First-principles data

According to PBEsol, ε-iron monosilicide in P213 has a density ρ of 6.517 g/cc, an average nearest-neighbor distance of 2.261 angstrom, a unit-cell parameter a of 4.406 angstrom and an avg. NN distance at the Fe site (13 neighbors) of 2.520 angstrom. When it is measured, the density is 6.1 g/cm³ (cubic, 298 K) and a = 4.489 Å (cubic).
According to r2SCAN, ordered Sn0.25Si0.75O2 in Immm has a density ρ of 5.171 g/cc, an average nearest-neighbor distance of 1.797 angstrom, a unit-cell parameter a of 5.635 angstrom, a b-axis length of 6.039 angstrom, a lattice parameter c of 6.246 angstrom and an avg. NN distance at the Si site (6 neighbors) of 1.814 angstrom.
According to PBEsol, the Li-Ni-Pb compound Li6NiPb2 in P-62m has a density ρ of 5.290 g/cc, an average nearest-neighbor distance of 2.700 angstrom, a unit-cell parameter a of 7.692 angstrom, a lattice parameter c of 3.154 angstrom and an avg. NN distance at the Ni site (11 neighbors) of 2.721 angstrom.
According to PBE, PbSb in Fm-3m has a density ρ of 8.415 g/cc, an average nearest-neighbor distance of 3.190 angstrom, a unit-cell parameter a of 6.380 angstrom and an avg. NN distance at the Sb site (6 neighbors) of 3.190 angstrom.